Simulation summary

Task: estimate the HSE06 result for N on O's site with added H near the interface of amorphous Al2O3 on β-Ga2O3(-201) (1.1 Å into the β-Ga2O3 from interface 1) (remark: one site in one model; the passivant doesn't stay bonded at the defect; includes a wider rearrangement of the stack; not checked against measurements).
Answer: binding energy (positive if bound) relative to interstitial H 4.3 Å into the β-Ga2O3 (Fermi level at the VBM of β-Ga2O3) 0.62 eV